First-principles data

K3TaBi2O9 (space group P4/mmm)
functional: r2SCAN meta-GGA
density: 6.787 g/cm³
mean distance to the nearest neighbour: 2.208 Å
lattice constant a: 4.122 Å
lattice constant c: 12.39 Å
mean distance from the Bi site to its 6 nearest neighbours: 2.081 Å

TaNbSb2 (space group Imm2)
functional: PET-OMAD-S (machine-learned potential)
bulk modulus: 140 GPa

AlGa2As3 (space group P3m1)
functional: GFN1-xTB (tight binding)
volume: 23.2 Å³/atom

gray antimony (Sb), -1.2% biaxial strain in the (0001) plane
functional: DFT-LDA
remark: doubtful: the k-mesh, or the interpolation on it, may be too coarse
density of states within about 0.2 eV of the Fermi level: 0.117 states/eV per atom

Hf3CN2 (space group Cmmm)
functional: r2SCAN meta-GGA
formation energy: -1.69 eV/atom

VPO5 (space group C2/m), +1.5% shear strain between [010] and [100]
functional: HSE06 hybrid DFT
calculated band gap: 3.28 eV

ScAlTe2H2 (space group Pmm2), at 8 GPa
functional: DFT (PBEsol)
longest distance from H to its first shell of neighbours: 1.932 Å
change in volume: -11.98 %

BaHfIr6Si4 (space group P6/mmm)
functional: DFT (PBEsol)
volume: 16.3 Å³/atom

Au2CuIn3Sn6 (space group P3m1), +1.6% biaxial strain in the (0001) plane, other dimensions held
functional: PET-OMat-S (machine-learned potential)
energy relative to the unstrained cell: 4.146 meV/atom
mean in-plane stress, positive in tension: 1.592 GPa

Cs3Fe2ZnF9 (space group P63/mmc)
functional: PBE+U
formation energy: -2.76 eV/atom

KScO2 (space group R-3m), +3% uniaxial strain along [1-100]
functional: PET-MAD-S 1.6 (machine-learned potential)
lowest optical phonon at the zone centre (negative if imaginary): 117.2 cm⁻¹

WN (space group P63mc), -3.6% biaxial strain in the (0001) plane
functional: PET-MAD-S 1.6 (machine-learned potential)
energy relative to the unstrained cell: 20.16 meV/atom
mean in-plane stress, positive in tension: -9.199 GPa